First-principles data

compound	symmetry	system	method	result
CaCuAs	P-6m2	-	LDA	bulk modulus B_0 77 GPa
NiAg	Pmma	-	HISS	theoretical band gap 0.00 eV
Zr3Pd5	P4/mmm	-	PBEsol	V/N 17.1 Å3/atom
TeBr	P-1	on the lattice of TeI	LDA	electron effective mass 0.34 m_0